Simulation summary

hcp Ni in No. 194 by DFT-r2SCAN → shear modulus 93 GPa, Young's modulus 243 GPa [measured: Ni (Fm-3m): shear modulus 76 GPa (electroformed), Young's modulus 210 GPa (approximate)]
KW6Te8 in R-3 by DFT-r2SCAN → shear modulus 21 GPa, Young's modulus 53 GPa
hexagonal WC in P-6m2 by DFT-r2SCAN → shear modulus 297 GPa, Young's modulus 715 GPa [measured: shear modulus 274 GPa (δ-WC, hexagonal), Young's modulus 710 GPa]
Co<sub>2</sub>NiSi (cobalt nickel silicide) in No. 216 by DFT-r2SCAN → shear modulus 48 GPa, Young's modulus 134 GPa